Calculated properties

We ran PBEsol on r²SCAN geometries on an O vacancy (3.8 Å into the amorphous SiO2 from the electrode's outer plane; nearest its centre are Si at 1.2 Å, Si at 1.4 Å and O at 2.1 Å) in a stack of amorphous SiO2 between Ru(0001) electrodes with 1.1 more O per nm² (remark: atoms' shifts narrowly missed their lab check; one small model of the interface) and found that its defect-induced O 1s XPS binding energy shift in the initial-state approximation, averaged over 2 atoms located 2.6 Å from the center of the defect is -0.07 eV, its initial-state shift in the 2p binding energy of one silicon atom caused by the defect centered 3.5 Å away is -0.10 eV, its initial-state shift in the 1s binding energy of one oxygen atom caused by the defect centered 3.5 Å away is -0.10 eV, its initial-state shift in the 2p binding energy of one silicon atom caused by the defect centered 3.6 Å away is -0.08 eV, its initial-state shift in the 3d binding energy of one ruthenium atom caused by the defect centered 3.8 Å away is 0.14 eV and its defect-induced chemical shift of the oxygen 1s binding energy (initial state, one atom, lower-valued of 2 environments at 3.9 Å from the defect centre) is -0.10 eV.
When interstitial H (charge +1; 6.8 Å into the amorphous InGaZnO4 from the interface; nearest its centre are H at 0.0 Å, O at 1.0 Å and O at 2.1 Å) in a stack of a-HfO2 on a-InGaZnO4 is calculated with PBEsol on HSE06 geometries (remark: atoms' shifts narrowly missed their lab check; one small model of the interface), the initial-state shift in the 1s binding energy of one oxygen atom caused by the defect centered 3.5 Å away is 0.26 eV, the initial-state shift in the 1s binding energy of one oxygen atom caused by the defect centered 3.7 Å away is 0.18 eV and the initial-state shift in the 1s binding energy of one oxygen atom caused by the defect centered 3.9 Å away is 0.36 eV.